Computed values

At the r2SCAN+U+rVV10 level, CrTa2F12 (P-1) shows an effective density of states for holes at T = 300 K of 2e+21 cm⁻³ and a splitting between the top valence band and the next same-spin band of 1.05 eV.